{"formula": "hexagonal NiPd", "sg": "P-6m2", "case": "-1.5% biaxial strain in the (10-10) plane", "xc": "SCAN", "D(E) averaged from about 0.2 eV below to about 0.2 eV above E_F [states/eV per atom]": 1.102, "avg. Fermi velocity v_F [10⁵ m/s]": 2.819, "electron spin polarization in an energy window around E_F [%]": -76.23, "maximum local spin moment [μ_B]": 0.982}
{"formula": "monoclinic Ti3Hf2N5", "sg": "C2/m", "case": "+1.5% uniaxial strain along [001]", "xc": "rSCAN", "D(E) averaged from about 0.2 eV below to about 0.2 eV above E_F [states/eV per atom]": 0.381}
{"formula": "monoclinic AlFeBi2O6", "sg": "C2/m", "xc": "LAK", "D(E) averaged from about 0.2 eV below to about 0.2 eV above E_F [states/eV per atom]": 0.245, "electron spin polarization in an energy window around E_F [%]": -48.98}
{"formula": "IrRhPt6", "sg": "P-6m2", "case": "-2.4% biaxial strain in the (0001) plane", "xc": "DFT-r2SCAN", "D(E) averaged from about 0.2 eV below to about 0.2 eV above E_F [states/eV per atom]": 1.484, "strain energy per atom [meV/atom]": 29.18, "direction-averaged in-plane stress σ_ip (positive for tension) [GPa]": -14.35}
{"formula": "PtAg3CuAl3", "sg": "P4mm", "xc": "DFT-r2SCAN", "D(E) averaged from about 0.2 eV below to about 0.2 eV above E_F [states/eV per atom]": 0.248}
{"formula": "Pt3Cu", "sg": "Cmmm", "xc": "revPBE", "D(E) averaged from about 0.2 eV below to about 0.2 eV above E_F [states/eV per atom]": 0.820}
{"formula": "NiSb", "sg": "P63/mmc", "case": "started as wurtzite", "xc": "LAK", "D(E) averaged from about 0.2 eV below to about 0.2 eV above E_F [states/eV per atom]": 0.707, "avg. Fermi velocity v_F [10⁵ m/s]": 5.677}
{"formula": "cubic MoNiBa2Se6", "sg": "Fm-3m", "case": "at 1.5 GPa", "xc": "DFT-PBEsol", "D(E) averaged from about 0.2 eV below to about 0.2 eV above E_F [states/eV per atom]": 0.820}
{"formula": "Co3NiCu2", "sg": "Cm", "case": "+1% uniaxial strain along [010]", "xc": "RPBE", "D(E) averaged from about 0.2 eV below to about 0.2 eV above E_F [states/eV per atom]": 0.979, "electron spin polarization in an energy window around E_F [%]": -66.41, "maximum local spin moment [μ_B]": 1.693}
{"formula": "hexagonal NbTaC2", "sg": "P-6m2", "case": "+1.6% biaxial strain in the (0001) plane, other dimensions held", "xc": "DFT-PBE", "D(E) averaged from about 0.2 eV below to about 0.2 eV above E_F [states/eV per atom]": 0.428, "avg. Fermi velocity v_F [10⁵ m/s]": 6.316}
{"formula": "orthorhombic Ti3TaSi2Ge2", "sg": "Pmmm", "case": "+4.5% uniaxial strain along [010]", "xc": "optB88-vdW", "D(E) averaged from about 0.2 eV below to about 0.2 eV above E_F [states/eV per atom]": 0.582}
{"formula": "TlGa2Sb3", "sg": "I-4m2", "xc": "DFT (LDA)", "D(E) averaged from about 0.2 eV below to about 0.2 eV above E_F [states/eV per atom]": 0.039}
{"formula": "cubic PbIn", "sg": "Pm-3m", "xc": "DFT-PBE", "D(E) averaged from about 0.2 eV below to about 0.2 eV above E_F [states/eV per atom]": 0.522, "avg. Fermi velocity v_F [10⁵ m/s]": 12.45, "elastic stiffness c11 [GPa]": 35.56, "elastic stiffness c12 [GPa]": 38.36, "elastic stiffness c44 [GPa]": 12.17}
{"formula": "cubic NbSrO3", "case": "+1.5% biaxial strain in the (110) plane", "xc": "rSCAN", "D(E) averaged from about 0.2 eV below to about 0.2 eV above E_F [states/eV per atom]": 0.254}
{"formula": "orthorhombic Ni2MnGe2", "sg": "Cmcm", "case": "-3% biaxial strain in the (100) plane", "xc": "DFT (LDA)", "remark": "doubtful", "D(E) averaged from about 0.2 eV below to about 0.2 eV above E_F [states/eV per atom]": 1.446, "strain energy per atom [meV/atom]": 16.17, "direction-averaged in-plane stress σ_ip (positive for tension) [GPa]": -6.949}
{"formula": "tetragonal Ni5CoFe4", "sg": "P4/mmm", "case": "on the lattice of Fe4CoPt5", "xc": "AM05", "D(E) averaged from about 0.2 eV below to about 0.2 eV above E_F [states/eV per atom]": 1.007, "electron spin polarization in an energy window around E_F [%]": -64.01, "maximum local spin moment [μ_B]": 2.891}
{"formula": "monoclinic PdTiZr2Si4", "sg": "Pm", "case": "-3.6% biaxial strain in the (001) plane, other dimensions held", "xc": "DFT-PBE", "D(E) averaged from about 0.2 eV below to about 0.2 eV above E_F [states/eV per atom]": 0.574, "strain energy per atom [meV/atom]": 47.00, "direction-averaged in-plane stress σ_ip (positive for tension) [GPa]": -13.15}
{"formula": "WSeO6", "case": "2D form", "xc": "DFT-PBE", "D(E) averaged from about 0.2 eV below to about 0.2 eV above E_F [states/eV per atom]": 0.255}
{"formula": "monoclinic NiPt2PdSi4", "sg": "Pm", "case": "+1.5% shear strain between [001] and [100]", "xc": "optB88-vdW", "D(E) averaged from about 0.2 eV below to about 0.2 eV above E_F [states/eV per atom]": 0.282}
{"formula": "WNbCN", "sg": "R3m", "xc": "DFT-PBE", "D(E) averaged from about 0.2 eV below to about 0.2 eV above E_F [states/eV per atom]": 0.363, "avg. Fermi velocity v_F [10⁵ m/s]": 6.029}
{"formula": "hexagonal GaN", "sg": "P-6m2", "xc": "DFT-PBE", "D(E) averaged from about 0.2 eV below to about 0.2 eV above E_F [states/eV per atom]": 0.269, "avg. Fermi velocity v_F [10⁵ m/s]": 4.982, "E − E_WZ [meV/atom]": 947.8}
{"formula": "BiRuO3", "sg": "R3c", "case": "+6.75% shear strain between [0001] and [1-100]", "xc": "DFT-PBEsol", "D(E) averaged from about 0.2 eV below to about 0.2 eV above E_F [states/eV per atom]": 0.636, "strain energy per atom [meV/atom]": 14.80, "shear stress σ_s [GPa]": 5.940}
{"formula": "monoclinic W2Ta2CN", "sg": "P2/m", "case": "+1.5% uniaxial strain along [100], other dimensions held", "xc": "DFT-PBEsol", "D(E) averaged from about 0.2 eV below to about 0.2 eV above E_F [states/eV per atom]": 0.453, "strain energy per atom [meV/atom]": 4.118, "uniaxial stress (+ tensile, − compressive) [GPa]": 6.924}
{"formula": "orthorhombic W3Mo", "sg": "Ama2", "xc": "DFT-PBEsol", "remark": "doubtful", "D(E) averaged from about 0.2 eV below to about 0.2 eV above E_F [states/eV per atom]": 0.430}
{"formula": "monoclinic NiCo2MnB4", "sg": "Pm", "xc": "DFT-r2SCAN", "D(E) averaged from about 0.2 eV below to about 0.2 eV above E_F [states/eV per atom]": 0.297, "electron spin polarization in an energy window around E_F [%]": -45.02, "maximum local spin moment [μ_B]": 1.688}
{"formula": "WVGe2", "sg": "Pmm2", "xc": "DFT-PBE", "D(E) averaged from about 0.2 eV below to about 0.2 eV above E_F [states/eV per atom]": 0.743, "avg. Fermi velocity v_F [10⁵ m/s]": 3.516}
{"formula": "1T-NiTe2", "xc": "rev-vdW-DF2", "D(E) averaged from about 0.2 eV below to about 0.2 eV above E_F [states/eV per atom]": 0.553, "avg. Fermi velocity v_F [10⁵ m/s]": 6.016, "unscreened plasma energy averaged over polarisation directions [eV]": 5.230, "in-plane Drude plasma frequency [eV]": 5.333, "Drude ħω_p (c-axis component) [eV]": 5.017, "bulk resistivity × MFP, directional mean [10⁻¹⁶ Ω m²]": 12.42}
{"formula": "BaCd2S3", "sg": "Cmmm", "case": "at 2 GPa", "xc": "DFT-r2SCAN", "D(E) averaged from about 0.2 eV below to about 0.2 eV above E_F [states/eV per atom]": 0.044}
{"formula": "hexagonal CuO", "sg": "P6_3mc", "xc": "DFT-PBE", "D(E) averaged from about 0.2 eV below to about 0.2 eV above E_F [states/eV per atom]": 1.136, "avg. Fermi velocity v_F [10⁵ m/s]": 2.243}
{"formula": "cubic Al2NiLi", "sg": "Fm-3m", "xc": "DFT-PBE", "D(E) averaged from about 0.2 eV below to about 0.2 eV above E_F [states/eV per atom]": 0.250, "avg. Fermi velocity v_F [10⁵ m/s]": 9.324}
{"formula": "trigonal InCuNi", "sg": "P3m1", "xc": "DFT-PBEsol", "D(E) averaged from about 0.2 eV below to about 0.2 eV above E_F [states/eV per atom]": 0.482, "avg. Fermi velocity v_F [10⁵ m/s]": 5.849}
{"formula": "tetragonal TiTaC2", "sg": "P4/mmm", "case": "+0.8% uniaxial strain along [100]", "xc": "DFT (LDA)", "D(E) averaged from about 0.2 eV below to about 0.2 eV above E_F [states/eV per atom]": 0.298, "avg. Fermi velocity v_F [10⁵ m/s]": 6.906}